gas-phase ligand exchange Ir(Me-amd)(CO)2 + BH3 → IrH(CO)2 + BH2N(C(CH3)(NCH3))(CH3), Me-amd: N,N'-dimethylacetamidinate by ωB97X-D3(BJ) -> reaction entropy at 298 K and 1 bar 38.2 J/(mol K), zero-point contribution to the reaction enthalpy 7.2 kJ/mol
Cl adatom on Al/Ni-terminated NiAl(110) at an initial O coverage of 10.7 nm⁻², 0.94 nm² cell by r2SCAN+rVV10//rev-vdW-DF2 (remark: the same calculation in rev-vdW-DF2 missed its lab check on clean surfaces; the surface itself rearranges) -> adsorption energy (negative if bound) -3.60 eV, change in adsorption energy from the clean surface (positive if weaker) -0.15 eV
slab model of the orthorhombic Pca21 ZrO2 (011) surface (free-standing, 8 cation layers), polar axis c, with 1 NH3 taken up on each face per 38 Å² cell by PBEsol on r2SCAN+rVV10 geometries (remark: not checked against measurements; includes the effect of the field from its faces' net charge; it may have no barrier to the lower form; only metastable) -> excess energy per surface area (mean of both faces, relative to the crystal and free NH3 at 0 K) 1.107 J/m², energy relative to the bulk monoclinic (P21/c) phase and free NH3 at 0 K 379.2 meV per cation
SiC [F-43m], recoiling C atom, bonded to 4 Si, 184-atom cell at 0 K, kicked about 3° off [111], 68° from pointing at a bonded neighbour, on a line that passes 1.6 Å from the Si atom 3.2 Å ahead by r2SCAN molecular dynamics (remark: not checked against measurements) -> threshold displacement energy (for any lasting damage) 19.7 eV, threshold displacement energy (for a Frenkel pair, not necessarily of the struck atom) 21.6 eV
amorphous InGaZnO4 of low density (4.75 g/cm³), Zn atom (bonded to 4 O at 1.87 to 2.07 Å), defect-free, quenched sample 6 by LAK on r2SCAN geometries (remark: such values missed their lab check; a learned potential made the glass; the sign means little, as η is near 1) -> quadrupole coupling C_Q of ⁶⁷Zn 24.0 MHz
Al(CH3)2Br* → Al(CH3)Br* + CH3* step on the Al-terminated (110) facet of γ-TiAl by rev-vdW-DF2 (remark: the saddle has no imaginary mode on a rigid slab) -> Al-C distance in the transition state (breaking bond) 2.43 Å, net Bader charge on the adsorbate in the transition state -1.14 e, zero-point correction to the forward barrier 0.00 eV
gaseous triethylaluminium (AlEt3), C atom (bonded to 3 H and C; one of 3 alike), isolated molecule by PBEsol ΔSCF on r2SCAN+rVV10 geometries (remark: its lab check passed, but lacked some of these elements) -> core-level C 1s binding energy (from the vacuum level, calibrated to one measured line) 290.37 eV, core-level C 1s binding-energy shift (relative to C bonded to 4 H in gaseous CH4) -0.47 eV
adsorbed CHC(CF3)O on Ir(111) by RPBE//rev-vdW-DF2 (remark: the same calculation in rev-vdW-DF2 missed its lab check) -> formation energy (against CH4(g), H2O(g), HF(g) and H2(g)) 6.18 eV
CCHCHCC/RhAl(110) with mixed Al/Rh termination by rev-vdW-DF2 -> net Bader charge on the adsorbate -1.63 e, work function change on adsorption (one adsorbate per 1.01 nm²) -0.39 eV, highest harmonic wavenumber of the adsorbate 3078 cm-1
gas-phase adduct of Ta(CH3)3Cl2 with Si2H6 preceding the silylation step that forms Ta(SiH3)(CH3)3Cl and SiH3Cl, singlet by PW6B95-D3(BJ)//ωB97X-D3(BJ) (remark: not checked against measurements) -> enthalpy at 298 K relative to the separated reactants -13.2 kJ/mol
gas-phase reaction Al(CH3CH(CH2)CH3)Br2 → Al(CH3CH(CH2)CH3)Br + Br by CCSD(T)//PBE0-D3(BJ) (remark: not checked against measurements) -> reaction enthalpy at 298 K 425.4 kJ/mol
splitting of surface-bound C2H4 into 2 surface-bound CH2 fragments on silicon-terminated Mo3Si(110) by r2SCAN+rVV10//rev-vdW-DF2 (remark: the same calculation in rev-vdW-DF2 missed its lab check) -> activation barrier from the adsorbed reactant 0.95 eV, energy of the transition state relative to the gas-phase reactant 0.08 eV
monoclinic HfO2 [P21/c], P on Hf's site, charge -1, atom: O with 1 P at 1.65 Å and 2 Hf at 2.12 to 2.24 Å, 1.6 Å from the defect by r2SCAN ΔSCF (remark: such values missed their lab check) -> core-level O 1s binding-energy shift (relative to the same site in the perfect crystal) 0.91 eV, core-level O 1s binding-energy shift (relative to the mean over O's sites in the perfect crystal) 0.67 eV, initial-state part of the O 1s shift (relative to the same site in the perfect crystal) 0.70 eV, final-state (screening) part of the O 1s shift (relative to the same site in the perfect crystal) 0.21 eV
gas-phase dissociative ionization e⁻ + TeMe(SMe) → Te(SMe)⁺ + CH3 + 2 e⁻ by PBE0-D3(BJ)//ωB97X-D3(BJ) (remark: not checked against measurements; a ground state's spin is unsure) -> thermochemical threshold energy at 0 K 10.25 eV
HF adsorbed on Si(111)-(1×1)-Cl with monolayer Cl termination of the top Si atoms, coverage 0.87 per nm², intact by RPBE-D3//r2SCAN+rVV10 (remark: not checked against measurements) -> adsorption energy (negative if bound) -0.14 eV
the reaction CCHCHCCHC* → CCHCHC* + CHC* on Rh(111) precovered with 3.0 I per nm², 1.01 nm² cell by harmonic transition-state theory on r2SCAN+rVV10//rev-vdW-DF2 (remark: the same calculation in rev-vdW-DF2 missed its lab check on clean surfaces' barriers; the slab's lower magnetic state isn't used) -> log10 of the forward rate constant in s⁻¹ (200 °C) -2.3, log10 of the forward rate constant in s⁻¹ (300 °C) 0.5, log10 of the forward rate constant in s⁻¹ (400 °C) 2.4, log10 of the backward rate constant in s⁻¹ (300 °C, per site at unit coverages) -1.1
NbAl3 [I4/mmm], (100) surface, axes: 3.8 × 3.8 × 8.6 Å by rev-vdW-DF2 (remark: not checked against measurements) -> work function 4.53 eV
amorphous In-Ga-Zn oxide (In:Ga:Zn = 5:1:3), In atom (bonded to 6 O; to 5 O without the defect; 3.36 Å from the defect) at an O vacancy holding two H (charge 0; as two H on metals; the missing O was bonded to 3 In and 1 Ga; nearest metals Ga at 1.9 Å, In at 2.3 Å, In at 2.3 Å, In at 2.4 Å and In at 3.5 Å) by DFT-r2SCAN (remark: such values missed their lab check, which had only other elements; a learned potential made the glass; the sign means little, as η is near 1) -> quadrupole coupling C_Q of ¹¹⁵In 255 MHz, field-gradient asymmetry η 0.94
silicon oxycarbide (amorphous, 9 at% C, 0 at% H, model formula Si42C10O64), one Xe atom, at one cell's lowest site, centred 3.46 Å from the nearest atom of the undisturbed glass, closest contact Xe to O 3.49 Å by PBE0-D3(BJ) on r2SCAN+rVV10 geometries (remark: not checked against measurements; the glass is a bond-switching model) -> solution energy (from the free gas, negative if bound) -0.47 eV
adsorbed C2H6 on amorphous SiO2 at an OH coverage of 4.1 groups per nm², coverage 0.69 per nm², intact by HSE06-D3//r2SCAN+rVV10 (remark: the same calculation in r2SCAN+rVV10 missed its lab check; one small patch, and a learned potential made the glass; the surface is metastable, as it has a lower form) -> adsorption energy (negative if bound) -0.40 eV
reaction Ge(OH)3-OH + HF + H3O⁺ (Ge–O cleavage, aq), 3 further explicit waters, etchant at 1 mol/L, its parts already together, associative path by ωB97M-V/SMD//B3LYP-D4 (remark: this method missed its lab check) -> Gibbs energy of the product complex relative to the separated reactants (25 °C) 10.0 kJ/mol
the gas-phase dissociative ionization e⁻ + ZrF(OH)2 → Zr(OH)2 + F⁺ + 2 e⁻ by CCSD(T)//ωB97X-D3(BJ) (remark: not checked against measurements; a ground state's spin is unsure) -> thermochemical threshold energy at 0 K 24.34 eV
intermediate of the gas-phase ligand exchange Mo(CH2CHCH2)Cp(CO)2 + AlH3 → MoHCp(CO)2 + AlH2(CH2CHCH2), singlet, with both the old and the new bonds by ωB97M-V//ωB97X-D3(BJ) (remark: not checked against measurements) -> enthalpy at 298 K relative to the separated reactants -46.6 kJ/mol
thermal ALD of PtSi on Si-terminated PtSi(011) (axes b < a < c) from Pt(CH3)3Cp, then SiH3N(CH3)2, doses: 10 Pa for 2 s then 100 Pa for 10 s, with 5 s purges by a mean-field microkinetic model on r2SCAN+rVV10//rev-vdW-DF2 (worse than guessing on published processes) (remark: this model missed its lab check; the model has no sink for the precursor's carbon, so any that stays limits growth; saturation is unsure, as dense layers rebuild the surface; no growth of PtSi, with solid C favoured; that may be false, as this functional puts deposition too far uphill; not yet steady) -> net Pt growth per cycle (400 °C) 0.0081 atoms/nm², net Si growth per cycle (400 °C) 0.0081 atoms/nm²